Calculated properties

We ran r2SCAN meta-GGA on a peroxide defect formed by hole self-trapping (charge state +2) in low-density a-InGaZnO4 (4.75 g/cm³) (on atoms within a few Å of an O site at the top of the valence band, originally bonded to Zn at 2.00 Å, Zn at 2.07 Å, Zn at 2.18 Å, In at 2.20 Å, Fermi level at the conduction band minimum, against the perfect film) (remark: a learned potential made the glass; not checked against measurements, and a related check on crystals missed; one site in one model; the holes would rather be in the valence band) and found that its E_f (q = +2) is 3.78 eV.
When a Mg atom occupying a Hf lattice site in m-HfO2 (charge -1, spin 1/2, about C1 symmetry, nucleus: O with 3 Hf at 2.04 to 2.18 Å, 2.71 Å from the atom with the most spin) is calculated with DD-PBE0 on HSE06 geometries (remark: this charge is never the stable one), the a_iso(¹⁷O) is -10.1 MHz, the ¹⁷O anisotropic hfi parameter (A∥ − a)/2 is -8.53 MHz and the atomic spin population (Voronoi partitioning) is 0.048 electrons.
When SiHI3 adsorbed on Ni-terminated δ-Ni2Si(100) (axes b < a < c) is calculated with r2SCAN+rVV10//rev-vdW-DF2 (remark: the same calculation in rev-vdW-DF2 missed its lab check on binding energies; some starts fell apart, so it may be short-lived), the harmonic Gibbs free energy of adsorption at 10 Pa and 200 °C is -1.30 eV, the harmonic Gibbs free energy of adsorption at 10 Pa and 300 °C is -1.03 eV and the harmonic Gibbs free energy of adsorption at 10 Pa and 400 °C is -0.77 eV.
When the reaction cyclo[CCH2CH2CHCH(O)CH2CH2CH]* + O* → cyclo[CCCH2CH2CH(O)CHCH2CH2]* + OH* on Ir(211) is calculated with rev-vdW-DF2 (remark: not checked against measurements), the surface reaction energy ΔE, each adsorbate in its own cell is -0.30 eV.
We ran PBE0-D3(BJ)//ωB97X-D3(BJ) on the gas-phase dissociative ionization e⁻ + GeMe(NH2) → Ge(NH2) + CH3⁺ + 2 e⁻ (remark: not checked against measurements) and found that its thermodynamic threshold energy at 0 K is 12.67 eV.
When NbIr [Pmma] is calculated with r2SCAN meta-GGA (remark: not checked against measurements; the lattice has imaginary phonons at 295 K in one or more functionals), the ballistic conductance per unit area across the (111) plane is 0.996 ×10¹⁵ S/m² and the direction-averaged specific Sharvin conductance is 0.901 ×10¹⁵ S/m².
We ran RPBE on Ta_4 on clean Ti-terminated TiN(111) (prior to any reaction with the substrate) (remark: the same calculation in r2SCAN+rVV10 missed its lab check; the slab's magnetism may be an artefact) and found that its energy of the heaped or upright form less the flat-lying form is 1.60 eV.
We ran transition-state theory on rev-vdW-DF2//r2SCAN+rVV10 (no better than guessing on published processes) on the initial uptake of SiHCl3 with no inhibitor on bare Si(100), with buckled dimers (p(2×2)) versus amorphous Si2N2O with 1.7 NH2, 3.4 OH and 3.4 NH per nm² (precursor supplied at 10 Pa) (remark: this method missed its lab check on sticking probabilities; first steps on ideal surfaces, not a film's selectivity; one patch of a glass that a learned potential made; the slab has a lower form; this approach missed its lab check on selectivity) and found that its Δlog₁₀(uptake rate) at 400 °C (bare Si minus Si2N2O) is 1.5, its Δlog₁₀(uptake rate) at 500 °C (bare Si minus Si2N2O) is 1.5 and its Δlog₁₀(uptake rate) at 600 °C (bare Si minus Si2N2O) is 0.9.
We ran r2SCAN+rVV10//rev-vdW-DF2 on CH on Rh(111) with 6.0 preadsorbed I atoms per nm² (surface cell area 1.01 nm²) (remark: the same calculation in rev-vdW-DF2 missed its lab check on clean surfaces; the slab's lower magnetic state isn't used) and found that its E_f (vs. CH4(g), H2(g)) is 1.16 eV and its change in adsorbate binding energy from the clean surface (positive = weakened, negative = strengthened) is 0.56 eV.
When a metal-ferroelectric-metal stack of (001)-oriented P4mm PbTiO3 and Cr(001) electrodes at zero bias (thickness 17 cation planes, terminated by TiO2, body-centered cubic chromium strained to match the ferroelectric, abrupt junctions, single-domain state) is calculated with LDA on r2SCAN+rVV10 geometries (remark: the same calculation in HSE06 missed its lab check; carriers spilled into the film in r2SCAN+rVV10, so barriers and fields reflect a pinned band edge, not the interface), the φ_Bn at the interface where P points from the electrode into the film is 0.14 eV, the conduction-band offset from the electrode Fermi level (P toward the interface) is -0.29 eV, the hole Schottky barrier height with polarization pointing away from the interface is 1.45 eV and the Φ_p (P pointing toward the interface) is 1.89 eV.
We ran GGA-PBEsol on Nb5Si3B [P6_3/mcm] (at the r2SCAN equilibrium geometry) and found that its ballistic conductance per unit area across the (0001) plane is 0.505 ×10¹⁵ S/m², its ballistic conductance per unit area across the (10-10) plane is 0.442 ×10¹⁵ S/m², its ballistic conductance per unit area across the (11-20) plane is 0.442 ×10¹⁵ S/m² and its ballistic conductance per unit area across the (10-11) plane is 0.478 ×10¹⁵ S/m².
When an O atom (bonded to 1 In and 3 Ga at 2.01 to 2.18 Å) in a-In–Ga–Zn–O with cation ratio In:Ga:Zn = 2:3:1 (pristine structure from quench run 1) is calculated with LAK on r2SCAN geometries (remark: such values missed their lab check; a learned potential made the glass), the electric quadrupole coupling constant C_Q of the O-17 nucleus is -2.36 MHz.